Simulation summary

HSE06 run on N on O's site near the interface of amorphous Al2O3 on amorphous In3GaZn2O8, 0.1 Å into the amorphous In3GaZn2O8 from interface 1, at a site bonded to 1 Al + 1 Ga + 1 In (remark: one site in one model; the glass itself may hold the carrier; includes a wider rearrangement of the stack; not converged with the cell's size; an unsure charge correction; its depth differs with its charge; this method missed its lab check; includes rebonding) finished: vertical charge transition level above the VBM of amorphous In3GaZn2O8 (charge +3 → +4) = 0.21 eV, E(q = +4, geometry of q = +3) − E(q = +4, relaxed geometry) = 1.75 eV, mass-weighted structural difference between the equilibrium geometries in charge states +4 and +3 = 7.7 amu^½ Å